Crystal; Symmetry; System; Functional; Remark; Result
orthorhombic Ru2RhNiAl4; Pmm2; -; vdW-DF2; -; density of states within about 0.2 eV of the Fermi level 0.246 states/eV per atom
tetragonal VZnAl2; I-4m2; -; optPBE-vdW; -; "density of states within about 0.2 eV of the Fermi level 0.587 states/eV per atom; mean Fermi velocity 3.198 10⁵ m/s"
cubic CaZn3; Pm-3m; -; HSE06; -; "density of states within about 0.2 eV of the Fermi level 0.426 states/eV per atom; mean Fermi velocity 9.088 10⁵ m/s"
orthorhombic AlZrZnSn; Pmmm; -; HSE06; -; "density of states within about 0.2 eV of the Fermi level 0.333 states/eV per atom; mean Fermi velocity 7.026 10⁵ m/s"
TaW2Ge6; C222; -; PBEsol; -; "density of states within about 0.2 eV of the Fermi level 0.350 states/eV per atom; shear modulus (Hill average) 116.3 GPa; Young's modulus (Hill average) 287.4 GPa; Poisson's ratio (Hill average) 0.236; longitudinal speed of sound in a polycrystal 5.307 km/s; transverse speed of sound in a polycrystal 3.121 km/s"
hexagonal Ru2B3; P6_3/mmc; -; HSE06; -; density of states within about 0.2 eV of the Fermi level 0.145 states/eV per atom
orthorhombic Nb3V2Cr; Cmmm; under biaxial strain of +3.6% in the (001) plane; LAK; -; density of states within about 0.2 eV of the Fermi level 1.346 states/eV per atom
tetragonal Cu5AuIn2; I4/mmm; keeping the Pd5AuIn2 lattice; r²SCAN+SOC; -; density of states within about 0.2 eV of the Fermi level 0.305 states/eV per atom
BaMgAg2Al; I-4m2; -; r2SCAN; -; "density of states within about 0.2 eV of the Fermi level 0.535 states/eV per atom; Drude plasma energy (mean over directions) 4.736 eV; Drude plasma energy (in the basal plane) 5.330 eV; Drude plasma energy (along c) 3.234 eV; resistivity times mean free path, ρλ (mean over directions) 15.28 10⁻¹⁶ Ω m²; resistivity times mean free path, ρλ (in the basal plane) 12.14 10⁻¹⁶ Ω m²"
orthorhombic Lu2Pd2Si; Immm; -; rev-vdW-DF2; doubtful; density of states within about 0.2 eV of the Fermi level 0.625 states/eV per atom
C54 titanium disilicide; Fddd; under biaxial strain of -1.2% in the (001) plane; r2SCAN; -; "density of states within about 0.2 eV of the Fermi level 0.343 states/eV per atom; energy relative to the unstrained cell 4.334 meV/atom; mean in-plane stress, positive in tension -4.417 GPa"
hexagonal TaRuAl; P-62m; -; HSE06; -; density of states within about 0.2 eV of the Fermi level 0.183 states/eV per atom
orthorhombic Ir5Si; Cmmm; keeping the Co5Si lattice; vdW-DF-cx; -; density of states within about 0.2 eV of the Fermi level 0.520 states/eV per atom
Pd5Cd; P4/mmm; -; optB88-vdW; -; density of states within about 0.2 eV of the Fermi level 1.338 states/eV per atom
cubic ScAu2Cd; Fm-3m; keeping the CeAu2Cd lattice; WC; -; "density of states within about 0.2 eV of the Fermi level 0.621 states/eV per atom; mean Fermi velocity 6.255 10⁵ m/s"
hexagonal MoPtCu; P-6m2; -; LDA; -; "density of states within about 0.2 eV of the Fermi level 0.453 states/eV per atom; mean Fermi velocity 4.879 10⁵ m/s"